formula & theory & remark & result \\
\hline
film of cubic Cu (100) on orthorhombic InGaN2 (100) [wurtzite (11-20)] & r²SCAN+rVV10 with HSE06 band edges & this method failed a lab check: a barrier's change between two metals on one substrate & n-type Schottky barrier height 0.264 eV; p-type Schottky barrier height 1.33 eV \\
film of orthorhombic SrSn (010) on orthorhombic BaMgF4 (010) & r²SCAN+rVV10 with HSE06 band edges & this method failed a lab check: a barrier's change between two metals on one substrate & n-type Schottky barrier height 1.02 eV; p-type Schottky barrier height 8.45 eV \\
Ga on AlAs(001) & r²SCAN with HSE06 band edges & this method failed a lab check: a barrier's change between two contacts on one III–V crystal; this method failed a lab check: a barrier's change between two nitrides or other such compounds on Si or Ge & n-type Schottky barrier height 0.985 eV; p-type Schottky barrier height 1.01 eV \\
film of orthorhombic Ir3Si4 (100) on trigonal SrMg2Bi2 (10-11) & r²SCAN+rVV10 with HSE06 band edges & this method failed a lab check: a barrier's change between two metals on one substrate & n-type Schottky barrier height 0.776 eV \\
film of cubic Pd (100) on tetragonal WO3 (001) & r²SCAN+rVV10 with HSE06 band edges & this method failed a lab check: a barrier's change between two metals on one substrate & n-type Schottky barrier height -0.343 eV; p-type Schottky barrier height 2.01 eV \\
film of orthorhombic ZrPtGe (001) on rhombohedral KYS2 (0001) & r²SCAN+rVV10 with HSE06 band edges & this method failed a lab check: a barrier's change between two metals on one substrate & n-type Schottky barrier height 1.92 eV; p-type Schottky barrier height 1.33 eV \\
film of cubic Ta (110) on hexagonal CuI (10-10) & r²SCAN+rVV10 with HSE06 band edges & this method failed a lab check: a barrier's change between two metals on one substrate & n-type Schottky barrier height 2.07 eV; p-type Schottky barrier height 0.521 eV \\
film of hexagonal C (0001) on tetragonal Ba4Sb2O (001) & r²SCAN+rVV10 with HSE06 band edges & this method failed a lab check: a barrier's change between two metals on one substrate & n-type Schottky barrier height 1.15 eV; p-type Schottky barrier height -0.195 eV \\